Calculated properties

When diamond(111) covered by V2B3 is calculated with r2SCAN with HSE06 band edges (remark: this method failed its lab check), the electron barrier is 3.93 eV and the hole barrier is 1.36 eV. When the junction between YInO3 and BaTiO3, (001) orientation, at the in-plane lattice constant of La0.5Y0.5Al0.25In0.75O3 is calculated with a dielectric-dependent hybrid with spin–orbit coupling (remark: this method failed a lab check: barrier for electrons), the electron barrier from the first layer into the second is -1.685 eV. When a-Sc2O3/InSb is calculated with dielectric-dependent PBE0 (remark: a learned potential made the glass; this method failed its lab check), the calculated insulator gap is 5.777 eV. We ran r2SCAN+rVV10 with HSE06 band edges on P42/mbc PdSe(100) on P3121 Te(10-10) and found that its valence offset (film less substrate) is -0.68 eV and its conduction offset (film less substrate) is -0.19 eV. We ran r2SCAN on substitutional C on the Ge/Si site at the C49-TiSi2(010)/Si0.5Ge0.5(001) interface (1.62×10¹⁴ atoms/cm²) (remark: another sort of site lies lower; a lone dopant may differ; an idealized interface; this method failed its lab check) and found that its energy relative to the main interface site (in place of Ge, in the interior of Si0.5Ge0.5) is 0.93 eV, its energy relative to the main interface site (in place of Si, in the interior of Si0.5Ge0.5) is 0.93 eV, its energy relative to the main interface site (in place of Ge, in the sixth atomic layer of Si0.5Ge0.5) is 0.95 eV, its energy relative to the main interface site (in place of Si, in the third atomic layer of Si0.5Ge0.5) is 0.57 eV, its energy relative to the main interface site (in place of Ge, in the first atomic layer of Si0.5Ge0.5) is 0.52 eV and its energy relative to the main interface site (in place of Ge, in the interface) is 0.19 eV. We ran r2SCAN on c-BN(001) covered by ScNi5 and found that its interface energy is 3.44 J/m². When Ni4B3 on ZnS(110) is calculated with r2SCAN with HSE06 band edges (remark: this method failed its lab check), the electron barrier is 1.35 eV and the hole barrier is 2.01 eV. When Hf2N2S(01-11) deposited on ZrS3(001) is calculated with r2SCAN+rVV10, the work of separation is 0.42 J/m², the shortest distance across is 3.05 Å and the interface dipole is 0.56 eV. When F-terminated diamond(110) covered by ScGe is calculated with r2SCAN, the interface energy is -4.95 J/m². When the junction between β-(Al0.375Ga0.625)2O3 and β-(Al0.125Ga0.875)2O3, (010) orientation, at the in-plane lattice constant of β-(Al0.375Ga0.625)2O3 is calculated with a dielectric-dependent hybrid with spin–orbit coupling (remark: this method failed a lab check: barrier for holes), the hole barrier from the first layer into the second is 0.008 eV. When rhombohedral LaAlO3(10-14) deposited on InS(100) is calculated with r2SCAN+rVV10 with HSE06 band edges, the valence offset (film less substrate) is -1.41 eV and the conduction offset (film less substrate) is 1.94 eV. When ZnSe(100) deposited on PrOBr(001) is calculated with r2SCAN+rVV10 with HSE06 band edges (remark: 4f levels left out), the valence offset (film less substrate) is 2.05 eV and the conduction offset (film less substrate) is -0.99 eV. We ran r2SCAN+rVV10 with HSE06 band edges on MoO3(100) deposited on MgTi2O5(001) and found that its valence offset (film less substrate) is -2.20 eV and its conduction offset (film less substrate) is -3.44 eV. We ran r2SCAN+rVV10 on ScBO3(10-14) deposited on MgF2(100) and found that its work of separation is 1.02 J/m², its shortest distance across is 2.02 Å and its interface dipole is -0.03 eV. When P substituting for Ge at the PdGe(001)/Ge(111) interface (1.2×10¹⁴ atoms/cm²) is calculated with HSE06 (remark: a coarse k-mesh; an idealized interface; the same calculation in r2SCAN failed its lab check), the shift of the electron barrier (doped less clean) is 0.11 eV. When AlAs(001) covered by Nb is calculated with r2SCAN with HSE06 band edges (remark: this method failed a lab check: a barrier's change between two contacts on one III–V crystal; this method failed a lab check: a barrier's change between two nitrides or other such compounds on Si or Ge), the electron barrier is 0.88 eV and the hole barrier is 1.11 eV. We ran r2SCAN+rVV10 with HSE06 band edges on ZnAl2O4(111) deposited on LiNbO2(0001) and found that its valence offset (film less substrate) is -2.76 eV and its conduction offset (film less substrate) is 0.92 eV. When Pnma LaYO3(100) on Fm-3m NiO(100) is calculated with r2SCAN+rVV10, the work of separation is 1.22 J/m², the shortest distance across is 1.99 Å and the interface dipole is -0.36 eV. When a largely disordered Tl3Ta gate electrode on a-HfSiO4 is calculated with r2SCAN with HSE06 band edges (remark: a learned potential made the glass; doubtful), the hole barrier is 4.54 eV. We ran r2SCAN+rVV10 on Sm(0001) deposited on CdTe(110) and found that its shortest distance across is 3.08 Å and its interface dipole is -1.00 eV. We ran r2SCAN+rVV10 on SiO2(101) (P41212) deposited on ZrS2 monolayer (remark: an idealized interface; this method failed its lab check) and found that its inverse interface capacitance with relaxed ions is 0.6 m²/F and its added equivalent oxide thickness with relaxed ions is 0.2 Å. We ran r2SCAN+rVV10 on cubic TaN(100) deposited on Cu2HgSiS4(010) (remark: this method failed a lab check: work of separation) and found that its work of separation is 1.34 J/m². When largely disordered Ba3Nb on amorphous Al2O3 with 4.5 O/nm² between them is calculated with r2SCAN with HSE06 band edges (remark: a learned potential made the glass; doubtful), the hole barrier is 5.422 eV. We ran r2SCAN+rVV10 on BaTe3(001) deposited on tetragonal PbTiO3(100) and found that its work of separation is 0.28 J/m², its shortest distance across is 3.05 Å and its interface dipole is -0.62 eV. When crystalline Nb3Ni on amorphous HfSiO4 with 7 O/nm² between them is calculated with r2SCAN (remark: a learned potential made the glass), the work function of the parted electrode is 3.952 eV and the unrelaxed work of separation is 1.669 J/m². We ran r2SCAN+rVV10 with HSE06 band edges on Y2O3(110) deposited on InAs(110) and found that its valence offset (film less substrate) is -2.27 eV and its conduction offset (film less substrate) is 3.12 eV. When GeSe(100) deposited on Sr4P2O(001) is calculated with r2SCAN+rVV10, the work of separation is 0.94 J/m², the shortest distance across is 2.47 Å and the interface dipole is 1.56 eV. When a LuS(100) contact on MgAs4(100) is calculated with r2SCAN+rVV10 with HSE06 band edges (remark: this method failed a lab check: a barrier's change between two metals on one substrate), the electron barrier is 1.04 eV and the hole barrier is 0.36 eV. When the PtTeS/MoS2 vdW heterojunction is calculated with r2SCAN+rVV10 with HSE06 band edges (remark: this method failed a lab check: barrier for holes), the hole barrier from the lower sheet into the upper is 0.224 eV. When R-3m Bi(01-12) on P42/mnm ZnF2(100) is calculated with r2SCAN+rVV10 with HSE06 band edges (remark: this method failed a lab check: a barrier's change between two metals on one substrate), the electron barrier is 0.53 eV and the hole barrier is 5.63 eV. When InTaO4(110) deposited on Y2O3(110) is calculated with r2SCAN+rVV10 with HSE06 band edges, the valence offset (film less substrate) is -0.19 eV and the conduction offset (film less substrate) is -0.50 eV. We ran r2SCAN on Ge(001) covered by V3B2 and found that its interface energy is 1.32 J/m².